crystal & symmetry & case & functional & remark & quadrupole coupling eQVzz/h of ⁶⁹Ga [MHz] & net spin on the atom (in its Voronoi cell) [electrons] \\
\hline
β-gallium sesquioxide & C2/m, No. 12 & complex formed by oxygen-site sulfur and a missing oxygen atom (S$_{O}$–v$_{O}$), charge +1, spin 1/2, on the O site with 3 Ga at a mean 1.91 Å and the O site with 3 Ga at a mean 1.91 Å, about C1 symmetry, nucleus: Ga with 5 O at 1.90 to 2.05 Å, 3.43 Å from the atom with the most spin & PBEsol on HSE06 geometries & this charge is never the stable one & 26.8 & 0.096 \\
wurtzite GaN & P63mc & Mn on Ga's site next to interstitial F, charge -1, spin 2, about Cs symmetry, nucleus: Ga with 4 N at 1.94 to 1.95 Å, 3.19 Å from the atom with the most spin, mean of 2 alike & PBEsol on HSE06 geometries & - & 2.08 & 0.012 \\